Simulation summary

gas-phase reaction Al(CH3CH(CH3)O)(CH3)2 + SiH(OSiH3)3 → AlH(CH3CH(CH3)O)(CH3) + Si(CH3)(OSiH3)3, second reactant: a molecular model of a hydride; surface modeled: silica by transition-state theory with Eckart tunneling on ωB97M-V//ωB97X-D3(BJ) (remark: not checked against measurements) => decadic logarithm of the fraction of reactive collisions in the infinite-pressure limit at 100 °C -21.1, decadic logarithm of the fraction of reactive collisions in the infinite-pressure limit at 200 °C -18.4, decadic logarithm of the fraction of reactive collisions in the infinite-pressure limit at 300 °C -16.5, decadic logarithm of the fraction of reactive collisions in the infinite-pressure limit at 400 °C -15.2
bimolecular gas-phase abstraction step SiH₃ + RhCl(CO)₂ → SiH₃Cl + Rh(CO)₂ by transition-state theory with Eckart tunneling on ωB97M-V//ωB97X-D3(BJ) (remark: not checked against measurements; in ωB97M-V at 300 °C it's limited by collisions, so only an upper bound; overstated, as the saddle lies below the reactants) => decadic logarithm of the fraction of reactive collisions in the infinite-pressure limit at 100 °C 0.0, decadic logarithm of the fraction of reactive collisions in the infinite-pressure limit at 200 °C 0.0, decadic logarithm of the fraction of reactive collisions in the infinite-pressure limit at 300 °C 0.0, decadic logarithm of the fraction of reactive collisions in the infinite-pressure limit at 400 °C 0.0
hydroxylated m-ZrO₂(1̄11) slab carrying 4.5 bridging OH per nm², reaction OH* + AcOH → OAc* + H2O (AcOH = acetic acid), in-plane cell area 1.33 nm², pressure of the gas 10 Pa by transition-state theory on optB88-vdW//r²SCAN+rVV10 (remark: r2SCAN+rVV10 missed its lab check on sticking probabilities; an upper limit; no saddle was found) => log10 of the reactive sticking probability at 250 °C 0.0
gas-phase reaction between ScCl₃ and atomic H yielding ScCl₂ and HCl by abstraction by transition-state theory with Eckart tunneling on ωB97M-V//ωB97X-D3(BJ) (remark: not checked against measurements; in ωB97M-V at 300 °C it's limited by the products' separation, so only an upper bound; overstated, as the saddle lies below the reactants) => decadic logarithm of the fraction of reactive collisions in the infinite-pressure limit at 100 °C -6.9, decadic logarithm of the fraction of reactive collisions in the infinite-pressure limit at 200 °C -5.3, decadic logarithm of the fraction of reactive collisions in the infinite-pressure limit at 300 °C -4.3, decadic logarithm of the fraction of reactive collisions in the infinite-pressure limit at 400 °C -3.6
bare Pt(111), reaction H2 → H* + H*, 1.07 nm² cell, gas at 10 Pa by transition-state theory on rev-vdW-DF2//r²SCAN+rVV10 (remark: r2SCAN+rVV10 missed its lab check on barriers; its electronic state is in doubt; no saddle was found) => log10 of the reactive sticking probability at 250 °C 0.0
gas-phase reaction HfCpCl3 + Si(OH)(OSiH3)3 → HfCp(OH)Cl2 + SiCl(OSiH3)3, second reactant: a molecular model of a lone silanol; surface modeled: silica by transition-state theory with Eckart tunneling on ωB97M-V//ωB97X-D3(BJ) (remark: not checked against measurements; another of the model's groups binds in the highest saddle, which may lie too low) => decadic logarithm of the fraction of reactive collisions in the infinite-pressure limit at 100 °C -13.6, decadic logarithm of the fraction of reactive collisions in the infinite-pressure limit at 200 °C -12.7, decadic logarithm of the fraction of reactive collisions in the infinite-pressure limit at 300 °C -12.1, decadic logarithm of the fraction of reactive collisions in the infinite-pressure limit at 400 °C -11.6
amorphous Si₃N₄ surface with 4.3 NH₂ nm⁻² and 4.3 NH nm⁻², reaction N-H* + SiCl4 → N-SiCl3* + HCl, in-plane cell area 1.16 nm², pressure of the gas 10 Pa by transition-state theory on r²SCAN+rVV10 (remark: this method missed its lab check on sticking probabilities; its edge-sharing tetrahedra may be unusually reactive; one patch of a glass that a learned potential made; the slab has a lower form) => log10 of the reactive sticking probability at 250 °C -1.3
gas-phase reaction between BBr₃ and atomic H yielding BBr₂ and HBr by abstraction by transition-state theory with Eckart tunneling on ωB97M-V//ωB97X-D3(BJ) => decadic logarithm of the fraction of reactive collisions in the infinite-pressure limit at 100 °C -12.5, decadic logarithm of the fraction of reactive collisions in the infinite-pressure limit at 200 °C -10.2, decadic logarithm of the fraction of reactive collisions in the infinite-pressure limit at 300 °C -8.7, decadic logarithm of the fraction of reactive collisions in the infinite-pressure limit at 400 °C -7.6